Compound & Case & Method & Remark & Result \\
\hline
Co_5 cluster on the clean IrO₂(110) surface & most stable structure located, not reacted with the substrate & RPBE & the same calculation in r2SCAN+rVV10 missed its lab check; the thin slab distorts & formation energy per atom with respect to bulk metal 0.70 eV; per-atom atomization energy of the supported cluster, to free atoms and the bare surface 3.65 eV \\
a 5-atom Co cluster on bare RuAl(110) & lowest form found, unreacted with the surface & r2SCAN+rVV10 & this method missed its lab check; the program warned about an electronic state; the slab's magnetism may be an artefact; the reference is hcp Co, though this method puts fcc lower & formation energy per atom with respect to bulk metal 0.57 eV \\